Calculated properties

cubic BaZrO3 (Pm-3m), +3% biaxial strain in the (001) plane, other dimensions held by AM05 → electron effective mass 0.50 m_e
Mn3O4 (Fdd2), -2.4% uniaxial strain along [001], other dimensions held by DFT (PBEsol) → electron effective mass 1.46 m_e
orthorhombic Al3B5N8 (No. 25), pressure: 2 GPa by r2SCAN meta-GGA → electron effective mass 0.74 m_e
VReS4, sheet, biaxially strained in plane by -1% by AM05 (remark: doubtful) → electron effective mass 0.63 m_e
wurtzite AlN (P63mc), +2% uniaxial strain along [0001], other dimensions held by PBE+D2 → electron effective mass 0.29 m_e
orthorhombic MgGaAlO4 (No. 74), -1.6% strain applied along the [100] axis by PBE+D4 → electron effective mass 0.33 m_e
orthorhombic ordered Sn0.5Si0.5O2 (No. 65), pressure: 3 GPa by r2SCAN meta-GGA → electron effective mass 0.30 m_e
tetragonal NaCuS (No. 129), +3% (001) biaxial strain by DFT (PBEsol) (remark: doubtful: the gap is so narrow that the bands may be inverted) → electron effective mass 0.09 m_e
orthorhombic BaPbHf2O6 (No. 38) by rSCAN → electron effective mass 0.91 m_e
trigonal Al3P2As (No. 156), in the unit cell of Ga3P2As by PBE+D3 → electron effective mass 0.33 m_e
rhombohedral MnTi2SnO6 (No. 146) by DFT-LDA (remark: doubtful) → electron effective mass 2.26 m_e
LaBN2 (P-1), -1.5% biaxial strain in the (010) plane by DFT (PBEsol) (remark: doubtful) → electron effective mass 1.44 m_e
rhombohedral InGa2AlO6 (No. 146), +1.12% [0001]/[11-20] shear strain by DFT (PBEsol) → electron effective mass 0.24 m_e
K4SnO4 (P-1), -1% biaxial strain in the (001) plane by DFT (PBEsol) → electron effective mass 0.45 m_e
trigonal Sc2Ge2Se5 (No. 164) by DFT (PBE) → electron effective mass 0.24 m_e
tetragonal Sr2ZrSnO6 (No. 87) by r2SCAN meta-GGA → electron effective mass 0.54 m_e